Computed values

AlNiRuMg (space group F-43m), (110) surface, thickness t = 12.6 Å | PBEsol | surface energy 2.02 J/m2
Rb2TiBr4I2 (space group C2/m), (010) surface, 3.7 Å film | HSE06 | surface energy 0.07 J/m2